First-principles data

Al at the Σ3 (111)[1-10] symmetric tilt grain boundary in fcc Ir, one solute atom per 0.77 nm² by DFT (PBEsol) (remark: the same calculation in r2SCAN missed its lab check) => segregation energy from a substitutional site in bulk Ir (negative if bound) (most stable site) -0.16 eV